Simulation summary

DFT-PBEsol predicts that La3Al15Si5O37 (Cc) (remark: doubtful: the cell isn't fully relaxed) has a polycrystalline transverse sound velocity of 3.790 km s⁻¹ and a Debye temperature ΘD from the average sound velocity of 579.3 K.
SevenNet-l3i5 (machine-learned potential) predicts that MnV₅Cr₂ (I4/mmm, no. 139) (at the lattice parameters of TiV₅Cr₂) has a c44 of 41.90 GPa, a Poisson's ratio (Voigt–Reuss–Hill average) of 0.356, a polycrystalline longitudinal sound velocity of 5.733 km s⁻¹, a polycrystalline transverse sound velocity of 2.708 km s⁻¹ and a Debye temperature ΘD from the average sound velocity of 383.4 K.